According to r²SCAN+D3(BJ), the Mg_Cu defect in Cu1 Hf2 Na1 Se5 (P2₁/m, #11) (1/4 substitution) has a substitutional energy of -0.6 eV.